First-principles data

With r2SCAN, we obtain for FeSn2 in I4/mcm a largest atomic magnetic moment of 2.50 Bohr magnetons, a saturation magnetization of 0.00 T, an abs(P(E_F)) of 0.00 % and an energy of the lowest non-ferromagnetic order relative to the ferromagnetic state of -63 meV per magnetic atom. Experimentally, it has an ordered moment of 1.64 μB (C16 (CuAl2 type), for Fe, 5 K).

Calculations on CsPt5SnTe2 in #123 with r2SCAN yield a mass density of 11.80 g/cc, an E_hull (compound itself excluded from the hull) of 85 meV per atom, a cohesive energy of 4.57 eV/atom and a D(E_F) of 0.46 per eV per atom.